Crystal; Space group; System; Theory; Remark; Formation energy relative to that of H's most stable site (extreme Al-rich limit, where a native defect costs no energy) [eV]; Formation energy relative to that of H's most stable site (extreme Zr-rich limit, where a native defect costs no energy) [eV]; Formation energy relative to that of H's most stable site (chemical potentials midway between their two extremes) [eV]
tetragonal Al3Zr; I4/mmm; complex of a H interstitial and the Zr vacancy, D0_23 structure; DFT-PBEsol; not checked against measurements; 0.05; 2.65; 1.35